Within HSE06, K2Ca6Si4O15 in P2/c is found to have a theoretical Eg of 6.66 eV.
Within HSE06, tetragonal Ba24ZrSn7O40 in I-4m2, tetragonal is found to have a theoretical Eg of 3.04 eV.
Within HSE06, rhombohedral PbZrO3 (lead(II) zirconate) in R-3, rhombohedral is found to have a theoretical Eg of 3.87 eV.
monoclinic TiAs2O7 (titanium pyroarsenate) in C2/c, monoclinic was studied in HSE06, where its theoretical Eg equals 4.63 eV.
Experimentally, BaNbO2N (Pm-3m) has an optical gap of 1.82 eV (powder, 298 K, absorption onset, UV-Vis reflectance). tetragonal BaNbO2N in P4/mmm, tetragonal was studied in HSE06, where its theoretical Eg equals 1.04 eV.
Within r2SCAN, Eu3Au in Pnma is found to have a theoretical Eg of 0.00 eV.
Within DD-r2SCANH with spin-orbit coupling, orthorhombic CsYZnTe3 in Cmcm, orthorhombic is found to have a theoretical Eg of 2.35 eV.
alpha-tristrontium phosphate in R-3m, rhombohedral was studied in HSE06, where its theoretical Eg equals 7.44 eV.
orthorhombic Mn16O31F in Fmm2, orthorhombic was studied in r2SCAN+U, where its theoretical Eg equals 0.00 eV.
In experiments on Sb2Se1.5Te1.5 (alloy), the optical gap is 0.09 eV (optical properties). monoclinic Sb4Te3Se3 in Cm, monoclinic was studied in HSE06, where its theoretical Eg equals 0.23 eV.
Within HSE06, RbScW2O8 in P-3m1 is found to have a theoretical Eg of 5.74 eV.
Cu2BeSiTe4 in I-4 was studied in DD-r2SCANH with spin-orbit coupling, where its theoretical Eg equals 1.15 eV.